DFT results

According to r²SCAN, an ordered alloy with Sc on 1 of 16 W sites in W (Im-3m) (neutral W15Sc cell of symmetry Pm-3m, in tension along [100], other stresses relaxed) has an energy relative to the unstrained structure at 1% tensile strain of 1.9 meV atom⁻¹, an energy relative to the unstrained structure at 2.5% tensile strain of 11.6 meV atom⁻¹, an energy relative to the unstrained structure at 5% tensile strain of 44.1 meV atom⁻¹, an energy relative to the unstrained structure at 7.5% tensile strain of 92.7 meV atom⁻¹, an energy relative to the unstrained structure at 10% tensile strain of 151.9 meV atom⁻¹ and an energy relative to the unstrained structure at 12.5% tensile strain of 218.7 meV atom⁻¹.